{"compound": "aluminum", "space_group": "Fm-3m, No. 225", "system": "Mo in solid solution", "method": "RPBE on r²SCAN geometries", "remark": "the same calculation in r2SCAN missed its lab check on differences between solutes", "activation energy for vacancy-mediated diffusion at equilibrium, referenced to the most stable site [eV]": 2.70}
{"compound": "tungsten", "space_group": "Pm-3n, No. 223", "system": "Cr in solid solution", "method": "PBEsol on r²SCAN geometries", "remark": "the same calculation in r2SCAN missed its lab check on differences between solutes", "activation energy for vacancy-mediated diffusion at equilibrium, referenced to the most stable site [eV]": 6.47}
{"compound": "Os", "space_group": "P63/mmc", "system": "dissolved In", "method": "PBEsol on r²SCAN geometries", "remark": "the same calculation in r2SCAN missed its lab check on differences between solutes", "activation energy for vacancy-mediated diffusion at equilibrium, referenced to the most stable site [eV]": 6.06}